DFT results

| Compound | Space group | Case | Method | Remark | Result |
|---|---|---|---|---|---|
| Pb8Se3STe4 | R-3m | - | r2SCAN+rVV10 | doubtful: it includes the strain energy of another functional's geometry | mixing energy relative to Pb2SeTe and Pb2STe in the R-3m structure 1.942 meV per atom |
| PtNiAl2 | Pmn21 | (100) surface, 4.1 Å film | PBE | - | work function φ 4.70 eV |
| Pt5S2Se8 | C2/m | sheet, 1 layer | optB88-vdW | - | ionization potential 5.71 eV |
| Ni2Pt2GeSi3 | Pm | - | PBE | - | N(E) within ~0.4 eV of E_F 0.260 states/eV per atom |